Computed values

compound, system, theory, remark, average absolute nuclear quadrupole coupling constant C_Q of ⁶⁷Zn across all sites [MHz], average absolute ⁶⁷Zn NQCC (C_Q) across the 7 sites bonded to 4 O atoms [MHz], average absolute ⁶⁷Zn NQCC (C_Q) across the 5 sites bonded to 5 O atoms [MHz]
amorphous indium gallium zinc oxide with an atomic ratio of In:Ga:Zn = 3:2:1, "12 Zn atoms, undefected host, quenched structure no. 4", r2SCAN with semicore states, such values missed their lab check; a learned potential made the glass, 21.3, 25.5, 15.5